r2SCAN predicts that Ca6Ge2O in Fm-3m has a distance to the next valence band of 0.00 eV.

r2SCAN predicts that CuSCN in P63mc has a distance to the next valence band of 0.00 eV.

r2SCAN+rVV10 predicts that Tl3TbEr2Se6 in C2/m, No. 12 has a distance to the next valence band of 1.00 eV.

r2SCAN gives K2Po(OH)6 in R-3, No. 148 a distance to the next valence band of 1.79 eV.

r2SCAN predicts that Pb2SnF8 in C2/m, No. 12 has a distance to the next valence band of 0.09 eV.

r2SCAN+rVV10 predicts that Cs2RbBi2Cl9 in P321, No. 150 has a distance to the next valence band of 0.86 eV.

r2SCAN+rVV10 gives TlPdPS4 in I4/mcm, No. 140 a distance to the next valence band of 0.19 eV.

r2SCAN predicts that MgPdO3 in R3c, No. 161 has a distance to the next valence band of 0.16 eV.

r2SCAN predicts that CsCl-type CsF in Pm-3m, No. 221 has a distance to the next valence band of 0.00 eV.

r2SCAN gives scheelite-type NdAsO4 a distance to the next valence band of 0.00 eV.

r2SCAN predicts that Zn2VO4(OH) in Pnma, No. 62 has a distance to the next valence band of 0.00 eV.

r2SCAN+rVV10 gives BSeF in R3m, No. 160 a distance to the next valence band of 0.00 eV.

r2SCAN predicts that Li4Ga3Si3O12Br in P-43n, No. 218 has a distance to the next valence band of 0.00 eV.

r2SCAN predicts that CdZnGa4S8 in P-4, No. 81 has a distance to the next valence band of 0.00 eV.

r2SCAN predicts that LiBe4P3 in R-3m, No. 166 has a distance to the next valence band of 0.00 eV.

r2SCAN+rVV10 predicts that CaSe4Br6 in P-1, No. 2 has a distance to the next valence band of 0.10 eV.

r2SCAN predicts that CaNb2O6 in Pbcn, No. 60 has a distance to the next valence band of 0.00 eV.

r2SCAN predicts that Cd2PCl2 in P21/c, No. 14 has a distance to the next valence band of 0.61 eV.

r2SCAN+rVV10 predicts that Ba3Zr2S7 in P42/mnm has a distance to the next valence band of 0.00 eV.

r2SCAN predicts that NaLiS in Pnma, No. 62 has a distance to the next valence band of 0.00 eV.

r2SCAN+rVV10 predicts that KBiZn2Cl8 in R-3, No. 148 has a distance to the next valence band of 0.16 eV.

r2SCAN+rVV10 gives Rb3Al2Bi3 in Cmcm, No. 63 a distance to the next valence band of 0.32 eV.

r2SCAN+rVV10 predicts that W2MoS6 in P-6m2, No. 187 has a distance to the next valence band of 0.08 eV.

r2SCAN+rVV10 predicts that C6H8NNaO5 in Ima2 has a distance to the next valence band of 0.18 eV.

r2SCAN gives SrCaLaSbO6 in Pc, No. 7 a distance to the next valence band of 0.00 eV.

r2SCAN+rVV10 gives NaLaTeS in R-3m, No. 166 a distance to the next valence band of 0.03 eV.

r2SCAN predicts that Hf2ON2 in P1, No. 1 has a distance to the next valence band of 0.05 eV.

r2SCAN predicts that Ba3SrSi2O8 in P-3m1, No. 164 has a distance to the next valence band of 0.00 eV.

r2SCAN+rVV10 predicts that C12H12F3NO3S in P1, No. 1 has a distance to the next valence band of 0.11 eV.

r2SCAN gives BeO in I4/m, No. 87 a distance to the next valence band of 0.04 eV.

r2SCAN+rVV10 predicts that K3PaSn2S6 in C2/m has a distance to the next valence band of 0.64 eV.

r2SCAN predicts that BaBi6O4(AsO4)4 in P-1, No. 2 has a distance to the next valence band of 0.02 eV.